Calculations on a Si atom (in SiH3; bonded to 3 H, and to O of the surface) of the adsorbed product of the step O-H* + SiH3(NiPr2) → O-SiH3* + HNiPr2 on AlN(10-10) with one OH on each surface Al atom and one H on each surface N atom (coverage 1.08 per nm²) with r2SCAN+rVV10 (remark: the surface is metastable, as it has a lower form; the product may have lower forms) yield a shortest bond length Si-H of 1.48 Å, a longest bond length Si-H of 1.49 Å, a bond length Si-O (to the surface) of 1.62 Å and a height above the adsorbate-free surface's top heavy atom of 1.5 Å.